First-principles data

Crystal; Case; Theory; Remark; TS bond length of the reacting Ti–O pair [angstrom]; TS bond length of the reacting Cl–Si pair [angstrom]; TS bond length of the reacting Ti–Cl pair [angstrom]; TS bond length of the reacting O–Si pair [angstrom]
a-Si₃N₄ with 4.3 NH₂/nm² and 4.3 NH/nm²; "reaction [C2H3O2]* + TiCl4 → Cl* + [C2H3O2]TiCl3 at a full inhibitor layer of acetic acid (bound by AcOH + NH2* → C2H3O2* + NH3; 4.3 per nm²), slab cell with a surface area of 1.16 nm²"; r2SCAN+rVV10; "one patch of a glass that a learned potential made; the slab has a lower form"; 2.56; 3.59; 2.24; 2.03